| compound | symmetry | system | functional | remark | result |
|---|---|---|---|---|---|
| sphalerite (ZnS) | - | +1.5% biaxial strain in the (110) plane | Stillinger-Weber (force field) | - | strain energy E_s 2.619 meV atom⁻¹; mean in-plane normal stress in the tension-positive convention 1.419 GPa |
| Nb1 P1 | No. 109 | +1.5% biaxial strain in the (001) plane | PBE | - | strain energy E_s 7.274 meV atom⁻¹; mean in-plane normal stress in the tension-positive convention 4.961 GPa |
| ZrTiS4 | I-4m2 | +1% biaxial strain in the (110) plane | PET-OMat-S (machine-learned potential) | - | strain energy E_s 0.835 meV atom⁻¹; mean in-plane normal stress in the tension-positive convention 0.597 GPa |
| fluorite-type SrF2 | - | +2.4% biaxial strain in the (110) plane, other dimensions held | PBEsol | doubtful | strain energy E_s 7.776 meV atom⁻¹ |
| Ge7 Sn5 | No. 5 | -1.5% biaxial strain in the (010) plane | PBEsol | - | strain energy E_s 3.173 meV atom⁻¹; mean in-plane normal stress in the tension-positive convention -1.301 GPa |
| Ge3 N8 Si1 Sn2 | No. 6 | +1% uniaxial strain along [100] | PBEsol | - | strain energy E_s 0.562 meV atom⁻¹; longitudinal stress in uniaxial tension (+) or compression (−) 1.470 GPa |
| Al1 As1 In2 Sb2 | No. 156 | +1.6% biaxial strain in the (0001) plane, other dimensions held | MACE-MPA-0 (machine-learned potential) | - | strain energy E_s 5.134 meV atom⁻¹; mean in-plane normal stress in the tension-positive convention 1.577 GPa |
| half-Heusler TiPtGe | - | +0.5% biaxial strain in the (111) plane | PBE | - | strain energy E_s 0.789 meV atom⁻¹; mean in-plane normal stress in the tension-positive convention 1.391 GPa |
| Ge1 O6 Si2 | No. 21 | -2% biaxial strain in the (100) plane | PBEsol | - | strain energy E_s 6.153 meV atom⁻¹; mean in-plane normal stress in the tension-positive convention -3.276 GPa |
| Al1 In1 P2 | No. 115 | -1.5% biaxial strain in the (001) plane | GFN1-xTB (tight binding) | - | strain energy E_s 2.971 meV atom⁻¹; mean in-plane normal stress in the tension-positive convention -1.346 GPa |
| Mg1 O3 Zn2 | No. 8 | +1.5% biaxial strain in the (001) plane | rigid-ion Morse (force field) | - | strain energy E_s 2.544 meV atom⁻¹; mean in-plane normal stress in the tension-positive convention 2.290 GPa |
| Al1 Ga2 O6 Sc1 | No. 146 | +1.2% shear strain between [11-20] and [1-100] | PBE | - | strain energy E_s 0.433 meV atom⁻¹; shear component of the stress tensor 1.134 GPa |